[DFT (r2SCAN)] AuZn3 (No. 223), (111) facet, another termination: surface energy = 1.0 J/m2
[hybrid DFT (HSE06)] WSi2P4 (No. 194): calculated band gap = 1.1 eV
[r²SCAN+rVV10] MgIn4As4Te (No. 12): formation energy = -0.4 eV/atom
[DFT (r2SCAN)] SC16 GaAs (Pa-3), interstitial H: binding energy of one added H atom = -0.92 eV, volume that one added H atom takes up = 1.3 Å³, change of the cell's net moment with one H atom added = 0.00 μB
[DFT (r2SCAN)] TaAgAl (No. 10), (001) facet: surface energy = 1.0 J/m2
[DFT (r2SCAN)] MnP-type zirconium monotelluride: bulk modulus = 91 GPa
[r²SCANh] Zn16Sn15TeO48 (No. 146): calculated band gap = 2.1 eV
[DFT (r2SCAN)] α-bismuth tetratitanate: net magnetic moment = 0.0 μB/atom